CoFe3 [P4/mmm] by MEAM (force field) (remark: without LO-TO splitting) => highest zone-center phonon frequency 294 cm⁻¹
NiSi<sub>4</sub>TiZr<sub>2</sub> [Pm] by DFT (PBE) => shortest distance from Zr to its first shell of neighbours 2.700 Å, longest distance from Zr to its first shell of neighbours 3.476 Å
Al<sub>7</sub>As<sub>2</sub>N<sub>2</sub>P<sub>3</sub> [Imm2], +2% uniaxial strain parallel to [001] by DFT (PBEsol) => energy relative to the unstrained cell 1.520 meV/atom, uniaxial stress, positive in tension 1.449 GPa
BaSrTi2O6 [Pmm2] by DFT (PBEsol) => formation energy -3.25 eV per atom
ordered Sn<sub>0.125</sub>Si<sub>0.875</sub> [Amm2] by DFT (PBEsol) (remark: doubtful: the gap is so narrow that the bands may be crossed or inverted) => theoretical smallest direct gap 0.229 eV
Cd<sub>6</sub>SeTe<sub>5</sub> [P2/m] by PET-OMAD-S (machine-learned potential) (remark: without LO-TO splitting) => highest zone-center phonon frequency 141 cm⁻¹
SSeSn, two-dimensional crystal by HSE06 hybrid DFT => theoretical band gap 1.76 eV
strontium peroxide [I4/mmm], P = 4 GPa by GW (G0W0@PBE) => theoretical band gap 5.07 eV
ordered TiGa<sub>0.5</sub>Al<sub>0.5</sub> [Cmmm] by MACE-MPA-0 (machine-learned potential) (remark: without LO-TO splitting) => highest zone-center phonon frequency 307 cm⁻¹
AgCuMn<sub>2</sub>Sb<sub>2</sub> [P-4m2], (001)-plane biaxial strain: -0.75% by DFT (PBEsol) => lattice constant a 3.917 Å, lattice constant c 6.820 Å, density 8.327 g/cm³, mean distance to the nearest neighbour 2.687 Å, shortest distance from Ag to its first shell of neighbours 2.770 Å, longest distance from Ag to its first shell of neighbours 2.918 Å
ordered InSe<sub>0.5</sub>S<sub>0.5</sub> [R3m], (0001)-plane biaxial strain: +0.75% by optB88-vdW (remark: without LO-TO splitting) => highest zone-center phonon frequency 252 cm⁻¹
BiO<sub>3</sub>Ru [R3c], (0001)-plane biaxial strain: -0.8% by MACE-MPA-0 (machine-learned potential) => energy relative to the unstrained cell 1.123 meV/atom, mean in-plane stress, positive in tension -1.727 GPa
1T-hafnium diselenide, (0001)-plane biaxial strain: -0.8% by optB88-vdW => volume 25.1 Å³ per atom
zircon-type calcium chromate, +1.5% biaxial strain in (001), no Poisson relaxation by revPBE => energy relative to the unstrained cell 2.201 meV/atom, mean in-plane stress, positive in tension 1.525 GPa
GaHf<sub>2</sub>NbO<sub>8</sub> [I-4] by DFT (PBEsol) => theoretical band gap 3.08 eV
HfN<sub>3</sub>Ti<sub>2</sub> [Immm] by PET-OMat-S (machine-learned potential) => lowest optical phonon at the zone centre (negative if imaginary) 145.7 cm⁻¹
Mg<sub>4</sub>SSe<sub>2</sub>Te [P3m1] by PET-MAD-S 1.6 (machine-learned potential) => bulk modulus 46 GPa
NbVP2 [Imm2], -3% biaxial strain in the (001) plane by DFT (PBE) => density of states within about 0.2 eV of the Fermi level 0.286 states/eV per atom, mean Fermi velocity 2.671 10⁵ m/s, energy relative to the unstrained cell 29.84 meV/atom, mean in-plane stress, positive in tension -10.79 GPa
Co<sub>2</sub>NiSi<sub>6</sub> [P-3m1] by DFT (PBE) => formation energy -0.45 eV per atom
Ge3Si [P-6m2], +2% uniaxial strain along [0001], other dimensions held by r2SCAN meta-GGA => theoretical band gap 0.32 eV
Co2NiAl6 [P-3m1] by SevenNet-0 (machine-learned potential) => formation energy -0.45 eV per atom
Li<sub>2</sub>NiO<sub>7</sub>V<sub>2</sub> [P2<sub>1</sub>] by PBE+U => net magnetic moment 0.17 μB per atom
MoReS<sub>2</sub>Se<sub>2</sub> [P3m1] by PBE+D3(BJ) => density 7.686 g/cm³, mean distance to the nearest neighbour 2.438 Å, lattice constant a 3.186 Å, lattice constant c 12.39 Å, mean distance from the Re site to its 6 nearest neighbours 2.471 Å
Pt2CuAl [P4/mmm], +0.5% biaxial strain in the (100) plane by DFT (PBE) => lattice constant c 3.549 Å, density 14.07 g/cm³, mean distance to the nearest neighbour 2.666 Å, shortest distance from Al to its first shell of neighbours 2.666 Å, longest distance from Al to its first shell of neighbours 2.827 Å, strain normal to the (100) plane -0.508 %